DFT results

Au on Al's site in B2 RuAl (Pm-3m) was studied in RPBE (remark: not checked against measurements), where its one third of the trace of the isotropic elastic dipole tensor, Tr(P)/3 (positive if the defect expands the lattice) equals 6.4 eV. Within rev-vdW-DF2//r2SCAN+rVV10, the reaction SiHCl3 → SiHCl2* + Cl* on bare Ge(100), with buckled dimers (p(2×2)) (1.28 nm² cell) (remark: r2SCAN+rVV10 missed its lab check on barriers; a lower path may exist) is found to have an energy barrier with respect to the adsorbed state of 0.42 eV and a transition-state energy relative to the separated reactants of 0.02 eV. Within scalar-relativistic ωB97M-V, an isolated neutral Ca–Zr atom pair (lowest electronic state found, relative to the separate atoms) (remark: not checked against measurements) is found to have an interatomic potential energy U(r) at r = 2 Å of 2.383 eV, an interatomic potential energy U(r) at r = 2.2 Å of 1.312 eV, an interatomic potential energy U(r) at r = 2.4 Å of 0.641 eV and an interatomic potential energy U(r) at r = 2.6 Å of 0.296 eV. the reaction Ru(dmbd)* + O* → Ru(CH3C(CH2)C(CH2)CH2)* + OH* on Ru(10-15) (dmbd: 2,3-dimethylbutadiene) was studied in rev-vdW-DF2, where its TS C···H distance (bond cleavage) equals 1.50 Å, its length of the forming H-O bond in the transition state equals 1.29 Å, its imaginary frequency of the transition state (magnitude, rigid slab) equals 1425 1/cm, its q_ads(TS), net Bader charge equals -0.95 e and its E_ZPE(TS) − E_ZPE(IS) equals -0.16 eV. polar orthorhombic (Pca21) ZrO2 with La on 6.25% of the cation sites, Ti on 3.12% of the cation sites and compensating vacancies on 1.56% of the O sites (stress-free, one quasi-random Zr29La2TiO63 cell, single domain, axis 1 the long one and 3 along the polarization as counted from fluorite) was studied in DFT-r2SCAN (remark: not checked against measurements), where its e33 equals -1.73 C/m², its e31 equals -2.36 C/m², its e32 equals -2.13 C/m², its e15 equals -0.41 C/m² and its e24 equals 0.65 C/m². SiH2Br2 adsorbed on the (110) facet of Mo3Si with Si as the terminating layer was studied in optB88-vdW//rev-vdW-DF2 (remark: the same calculation in rev-vdW-DF2 missed its lab check on binding energies; some starts fell apart, so it may be short-lived), where its harmonic ΔG_ads at 200 °C, 10 Pa equals -0.27 eV, its harmonic ΔG_ads at 300 °C, 10 Pa equals 0.00 eV and its harmonic ΔG_ads at 400 °C, 10 Pa equals 0.26 eV. Within HSE06 on r2SCAN geometries, an In atom (bonded to 6 O; 2.17 Å from the defect) at an O vacancy (charge 0; the missing O was bonded to 1 In and 3 Zn; nearest metals Zn at 1.8 Å, Zn at 1.8 Å, Zn at 1.8 Å, In at 2.2 Å and Zn at 3.1 Å) in In-Zn-O in the amorphous phase (In:Zn at. ratio 1:3) (remark: such values missed their lab check, which had only other elements; a learned potential made the glass; includes a lasting rearrangement of the glass) is found to have a C_Q (e²qQ/h) of ¹¹⁵In of -148 MHz. single Ag atom on a freestanding h-BN sheet, one layer thick, with one B atom removed was studied in RPBE on r2SCAN+rVV10 geometries (remark: the same calculation in r2SCAN+rVV10 missed its lab check), where its binding energy at the most stable site, relative to the free atom (positive = bound) equals 3.00 eV, its ΔETS for atom permeation, referenced to the gas-phase atom equals -1.70 eV, its energy at the most stable site relative to an adatom on the pristine sheet equals -3.22 eV and its energy relative to an adatom on the pristine sheet at the transition state for passing through equals -1.93 eV. Within r2SCAN ΔSCF on r2SCAN+rVV10 geometries, an Al atom (in C4H10Al; bonded to 2 C, and to 2 O of the surface) of reacted AlEt3 (split into C4H10Al (on O) and C2H5 (on Ga)) on a-InGaZnO4 functionalized with OH at 6.9 groups/nm² (coverage 0.86 per nm²) (remark: not checked against measurements; one small patch, and a learned potential made the glass; the surface is metastable, as it has a lower form; other products may be lower) is found to have a XPS chemical shift of Al 2p3/2 relative to aluminum bonded to 3 C in gaseous triethylaluminum (TEA) of -1.02 eV, an initial-state part of the Al 2p3/2 shift (relative to Al bonded to 3 C in gaseous AlEt3) of 0.07 eV and a final-state (screening) part of the Al 2p3/2 shift (relative to Al bonded to 3 C in gaseous AlEt3) of -1.09 eV. An In atom (neighbours O at 2.07, 2.11, 2.11 and 2.16 Å; nearest metal Zn at 3.16 Å; 2.31 Å from the defect) at an O vacancy (charge +2; the missing O was bonded to 3 In and 1 Ga; nearest metals Ga at 2.2 Å, In at 2.3 Å, In at 2.4 Å, In at 2.5 Å and Zn at 3.2 Å) in amorphous 3:1:2 indium-gallium-zinc oxide was studied in r2SCAN ΔSCF (remark: not checked against measurements; a learned potential made the glass; without the cell's charged background, about 0.2 eV higher per unit of positive charge), where its In 3d chemical shift in binding energy, referenced to the average of all In sites in the defect-free film equals 0.68 eV. A surface Rh atom (bonded to 9 Rh, and to Cl and Al of the adsorbate; 0.1 Å above the adsorbate-free surface's top heavy atom; one of 2 alike) beside reacted AlCl3 (split into AlCl2 (on Rh) and Cl (on Rh)) on adsorbate-free Rh (111) facet (coverage 1.01 per nm²) was studied in r2SCAN on r2SCAN+rVV10 geometries (remark: other products may be lower), where its ground-state q_Bader(Rh) equals -0.26 e, its Bader atomic charge q(Rh) in the core-hole final state, hole charge counted equals -0.30 e and its initial-state Rh 3d5/2 CLS range over like atoms (max − min) equals 0.17 eV. Within r2SCAN+rVV10, the reaction PH2C(CH3)3(g) → PH2* + C(CH3)3* (dissociative adsorption; the two halves go to the two atoms of one dimer) at whichever two nearby dimer atoms give the lowest path (bare Si and bare Si) on clean Si(001)-2×1 (2.36 nm² cell) is found to have a P-Si bond length of the newly formed bond in the product of 2.27 Å and a C-Si bond length of the newly formed bond in the product of 1.92 Å. Within transition-state theory on r2SCAN+rVV10, one H2 molecule in amorphous Si36N22C28H54 (SiCN:H, [H] = 39 at.%) (at one cell's bottleneck, in a ring of 12 Si, 5 C and 7 N atoms, centred 1.75 Å from the nearest atom of the undisturbed glass, closest contact H to H 1.87 Å) (remark: not checked against measurements; the glass is a bond-switching model; uncertain by an order of magnitude or more; a real film may be far more permeable) is found to have a log10 P at 25 °C for that cell (dilute-gas permeability P in mol/(m·s·Pa)) of -25.3, a log10 P at 200 °C for that cell (dilute-gas permeability P in mol/(m·s·Pa)) of -20.6 and a log10 P at 400 °C for that cell (dilute-gas permeability P in mol/(m·s·Pa)) of -18.2. The reaction aniline → C6H6N* + H* (by C-H scission) on bare (111) face of copper (0.88 nm² cell, gas at 10 Pa) was studied in transition-state theory on r2SCAN+rVV10 (remark: this method missed its lab check on sticking probabilities; with estimated vibrations), where its log10 of the pre-exponential factor for the reaction from the adsorbed state in s⁻¹ at 250 °C equals 12.7 and its log10[k(250 °C)/s⁻¹] for the adsorbed precursor state reacting equals -0.1. Within B2GP-PLYP-D3(BJ)//ωB97X-D3(BJ), gaseous NEtMe2 (name: ethyldimethylamine) is found to have a vertical ionisation energy (VIE) of 8.33 eV and an IP_ad of 7.57 eV. an O vacancy near an interface of the ZrO2/SiO2/Si(001) stack (2.2 Å into the amorphous SiO2 from interface 1, the upper (001) face of Si against SiO2, at a site bonded to 2 Si) was studied in DFT-HSE06 (remark: one site in one model), where its net spin magnetic moment in charge state +1 equals 1 Bohr magnetons, its shortest Si-Si distance across the vacancy in charge state +1 equals 2.93 Å and its largest local magnetic moment by Hirshfeld analysis, on Si, charge state +1 equals 0.61 Bohr magnetons.